Simulation summary

compound	symmetry	case	method	remark	result
C15H12Br2N2O3	#9	substitutional chlorine impurity at the oxygen site, Wyckoff position 4a (0.22, 0.09, 0.71)	DD-RSH-CAM	-	E(+/0) - E_VBM 2.50 eV; donor ionization energy (+/0) 2.04 eV; acceptor ionization energy (0/-) 4.34 eV; E_CBM - E(0/-) 0.20 eV
Mg2GeS4	Pnma	Ge on S's site, site 8d at 0.17 0.52 0.25	HSE06	-	E(3+/2+) - E_VBM 0.79 eV; E_CBM - E(3+/2+) 2.71 eV; E(2+/+) - E_VBM 1.37 eV; E_CBM - E(2+/+) 2.12 eV; E(+/0) - E_VBM 1.94 eV; donor ionization energy (+/0) 1.56 eV
bismuth tungstate (Bi2WO6)	#41	oxygen monovacancy, 8b position, fractional coordinates 0.23, 0.25, 0.71	HSE06	further charges may be stable; By its imaginary polar vibration the perfect crystal would distort at 0 K, and these numbers are for the undistorted form	E(2+/0) - E_VBM 2.71 eV; E_CBM - E(2+/0) 0.59 eV
KLYF (KLiYF5)	#14	hydrogen interstitial	HSE06	-	E(+/-) - E_VBM 6.31 eV; E_CBM - E(+/-) 3.25 eV
calcium hydroxychloride (Ca(OH)Cl)	#186	calcium self-interstitial	r²SCAN with HSE06 band edges	further charges may be stable	E(2+/0) - E_VBM 4.39 eV; E_CBM - E(2+/0) 2.50 eV
InGa7N8	#8	substitutional tin impurity at the indium site	r²SCAN with HSE06 band edges	-	E(+/0) - E_VBM 2.67 eV; donor ionization energy (+/0) 0.02 eV
CuZn3InS5	#1	substitutional fluorine impurity at the sulfur site, Wyckoff position 1a (0.37, 0.2, 0.4)	r²SCAN with HSE06 band edges	further charges may be stable	E(+/-) - E_VBM 2.06 eV; E_CBM - E(+/-) 0.11 eV
Cd2TeSe	#115	tellurium monovacancy	HSE06	further charges may be stable	E(2+/0) - E_VBM 0.96 eV; E_CBM - E(2+/0) 0.40 eV
zinc-blende SiGe	F-43m	As on Si's site next to P on Ge's site, an ordered alloy	r2SCAN	As_Si–P_Ge can rearrange into a lower defect	E(+/0) - E_VBM 0.37 eV
zinc hexafluorotitanate (ZnTiF6)	#148	substitutional niobium impurity at the titanium site	HSE06	-	E(+/0) - E_VBM 5.02 eV; donor ionization energy (+/0) 1.52 eV
Ba2NdSbO6	#148	antisite neodymium on the barium sublattice	HSE06	4f levels left out	E(+/-) - E_VBM 4.34 eV; E_CBM - E(+/-) 1.39 eV
TmAgSe2	P212121	interstitial Ag	HSE06	4f levels left out	E(+/0) - E_VBM 2.01 eV; donor ionization energy (+/0) 0.04 eV
Sc2S3	Fddd	F on S's site, site 16e at 0.37 0.12 0.12	HSE06	further charges may be stable	E(+/0) - E_VBM 1.97 eV; donor ionization energy (+/0) 0.02 eV
Ba2CaAl2P4	C2/m	P vacancy, site 4i at 0.47 0 0.25	r²SCAN+rVV10 with HSE06 band edges	further charges may be stable	E(2+/+) - E_VBM 0.02 eV; E_CBM - E(2+/+) 1.00 eV; E(+/0) - E_VBM 1.00 eV; donor ionization energy (+/0) 0.02 eV
In8As7P	#216	phosphorus monovacancy	HSE06	further charges may be stable	E(+/0) - E_VBM 0.53 eV; donor ionization energy (+/0) 0.00 eV
calcium orthostannate (Ca2SnO4)	#55	substitutional neodymium impurity at the calcium site	r²SCAN with HSE06 band edges	4f levels left out	E(+/0) - E_VBM 4.46 eV; donor ionization energy (+/0) 0.04 eV
MgHg3Se4	#215	substitutional lanthanum impurity at the mercury site	r²SCAN+rVV10 with HSE06 band edges	-	E(+/0) - E_VBM 0.76 eV; donor ionization energy (+/0) 0.00 eV
Y5ScN6	#12	scandium self-interstitial	HSE06	further charges may be stable	E(3+/2+) - E_VBM 1.07 eV; E_CBM - E(3+/2+) 0.00 eV; E(2+/+) - E_VBM 1.07 eV; E_CBM - E(2+/+) 0.00 eV; E(+/0) - E_VBM 1.07 eV; donor ionization energy (+/0) 0.00 eV
Sr2MgH6	#164	substitutional lithium impurity at the magnesium site	r²SCAN with HSE06 band edges	-	E(+/-) - E_VBM 1.46 eV; E_CBM - E(+/-) 2.26 eV
M'-yttrium tantalate	-	substitutional magnesium impurity at the yttrium site	HSE06	-	E(3+/2+) - E_VBM 0.51 eV; E_CBM - E(3+/2+) 5.16 eV
calcium magnesium silicide (CaMgSi)	#62	substitutional lithium impurity at the calcium site	r²SCAN with HSE06 band edges	-	acceptor ionization energy (0/-) 0.01 eV; E_CBM - E(0/-) 0.29 eV
β-La2WO6	#19	substitutional nitrogen impurity at the oxygen site, Wyckoff position 4a (0.0, 0.29, 0.82)	HSE06	-	E(3+/2+) - E_VBM 1.83 eV; E_CBM - E(3+/2+) 2.91 eV
Rb2Mg5As4	#63	substitutional germanium impurity at the arsenic site, site (0, 0.27, 0.1), multiplicity 8, Wyckoff letter f	HSE06	-	E(+/0) - E_VBM 0.28 eV; donor ionization energy (+/0) 1.82 eV; acceptor ionization energy (0/-) 0.80 eV; E_CBM - E(0/-) 1.30 eV
anatase TiO2	I41/amd	N on O's site	HSE06	the host may rearrange around N_O(+7); N_O(+7) may not be converged	E(7+/5+) - E_VBM 1.42 eV; E_CBM - E(7+/5+) 2.22 eV
wurtzite AlN	P63mc	S on N's site next to Si on Al's site	r2SCAN	at or just beyond a band edge in HSE06	E(0/2-) - E_VBM 5.33 eV
K2MgH4	I4/mmm	interstitial H	r²SCAN with HSE06 band edges	-	E(+/-) - E_VBM 2.76 eV; E_CBM - E(+/-) 1.76 eV
X2-yttrium orthosilicate	#15	hydrogen interstitial	HSE06	-	E(+/-) - E_VBM 4.26 eV; E_CBM - E(+/-) 2.24 eV
GeSi2As3	C2/m	S on As's site, site 4i at 0.33 0 0.33	DD-RSH-CAM	-	E(+/0) - E_VBM 1.25 eV; donor ionization energy (+/0) 0.04 eV
platinum diarsenide (PtAs2)	#205	hydrogen interstitial	r²SCAN with HSE06 band edges	-	E(+/0) - E_VBM 0.61 eV; donor ionization energy (+/0) 0.00 eV
HfZrO4	Pc	Ga on Hf's site next to W on Hf's site, an ordered alloy	HSE06	some electrons of Ga_Hf–W_Hf(-4) may be the host's own; a level of Ga_Hf–W_Hf may be missing	E(2-/4-) - E_VBM 5.13 eV; E_CBM - E(2-/4-) 0.46 eV
monoclinic lithium boron nitride	-	nitrogen monovacancy, 4e Wyckoff site, (x, y, z) = (0.49, 0.2, 0.13)	DD-RSH-CAM	further charges may be stable	E(+/0) - E_VBM 4.33 eV; donor ionization energy (+/0) 1.59 eV; acceptor ionization energy (0/-) 5.04 eV; E_CBM - E(0/-) 0.88 eV; E(-/2-) - E_VBM 5.58 eV; E_CBM - E(-/2-) 0.34 eV
3C-silicon carbide	#216	defect pair of a substitutional oxygen impurity at the carbon site and the hydrogen interstitial	HSE06	-	E(3+/+) - E_VBM 0.43 eV; E_CBM - E(3+/+) 1.79 eV